Simulation summary

Q: What does r2SCAN+D3(BJ) give for InGaAl₂Sb₄ (P1, #1) (Cm ordering, 54% unlike pairs) (remark: doubtful: it includes the strain energy of another functional's geometry)?
A: The E$_{rel}$ (reference: Cm ordering, 46% unlike pairs) is 1.591 meV atom⁻¹.

Task: estimate the Stillinger-Weber (force field) result for Hg$_{4}$S$_{2}$SeTe (P1) (ordered, space group P1, 50% unlike pairs).
Answer: E$_{rel}$ (reference: Cm ordering, 46% unlike pairs) -3.113 meV atom⁻¹